Simulation summary

compound, system, theory, remark, "reactant-state energy measured from the separated neutral dangling bond, H2 in vacuum and a hole at the valence band maximum of silicon [eV]"
a Si dangling bond (backed by two O and one Si) near the interface of SiO2 on Si(111), "1.4 Å into the amorphous SiO2 from interface 1, total charge +1, reaction: Si-H + H in a bond of the channel → bare Si + H2", HSE, one path at one site in one model; the reactants have a lower arrangement; this method missed its lab check, -0.89